DFT results

Mg2CdO3 (space group No. 164)
functional: HSE06 with spin-orbit coupling where it matters, over all directions
electron effective mass m*: 0.34 m₀

Ga4SiS4 (space group No. 205)
functional: r²SCAN, without spin-orbit coupling, over all directions
electron effective mass m*: 0.85 m₀